Simulation summary

1. Sb2Se (P1, triclinic): r2SCAN+rVV10 average Sb Bader charge 0.32 e, average Se Bader charge -0.63 e
2. Zn2(BO3)Br (R-3c, rhombohedral): r2SCAN average Zn Bader charge 1.32 e, average B Bader charge 2.42 e, average O Bader charge -1.48 e, average Br Bader charge -0.61 e
3. Ca2Pd6P3 (P-62m): r2SCAN average Ca Bader charge 1.44 e, average Pd Bader charge -0.28 e, average P Bader charge -0.41 e
4. Mg2IrPd (P4/mmm, tetragonal): r2SCAN average Mg Bader charge 1.60 e, average Ir Bader charge -1.90 e, average Pd Bader charge -1.31 e
5. YAg5Cl8 (I-4): r2SCAN average Ag Bader charge 0.63 e, average Y Bader charge 2.20 e, average Cl Bader charge -0.67 e
6. Mg4PdAu5 (P4/mmm, tetragonal): r2SCAN average Mg Bader charge 1.62 e, average Pd Bader charge -0.12 e, average Au Bader charge -1.28 e
7. MgSe (P6_3/m, hexagonal): r2SCAN+rVV10 average Mg Bader charge 1.66 e, average Se Bader charge -1.66 e
8. C16H14N4NiO6S4 (P-1, triclinic): r2SCAN+rVV10 average Ni Bader charge 0.57 e, average C Bader charge 0.41 e, average O Bader charge -1.05 e, average N Bader charge -0.98 e, average H Bader charge 0.26 e, average S Bader charge -0.14 e